Simulation summary

compound, space group, experimental value, functional, E_form [eV atom⁻¹]
K₂GeSi₆O₁₅, "P1̄, #2", -, r2SCAN, -2.8
Rh₃NdB₂, "P6/mmm, #191", -, r2SCAN, -0.7
ZnSbO2Cl, P21/m, -, r2SCAN+rVV10, -1.5
β-vanadia, "P2₁/m, #11", V2O5 (Pmmn): formation enthalpy = -1551.3 kJ/mol (298 K), r2SCAN+D4, -2.5
InAuMgSe₃, "P1, #1", -, r2SCAN+rVV10, -0.7
LuZnGaO4, P21/m, -, r2SCAN, -2.6
3R-copper scandium oxide, -, -, HSE06, -2.5
Ti2VPd, P4/mmm, -, PBEsol, -0.3
AuCa₃, "Pnma, #62", -, r2SCAN, -0.5
Sn₄CaSr₃O₁₂, "Pm, #6", -, HSE06, -2.3
Cu₃Mg₂Y₃, "Cmcm, #63", -, r2SCAN, -0.2
boron monoselenide, "R3̄m, #166", -, r2SCAN+rVV10, -0.2
indium metaphosphate, "Cc, #9", -, r2SCAN, -2.3
CsSmCdS3, Cmcm, -, r2SCAN, -1.7
SnSi₃O₈, "P3₂21, #154", -, HSE06, -2.5
Hg₃SeS₂, "Imm2, #44", -, r2SCAN, -0.2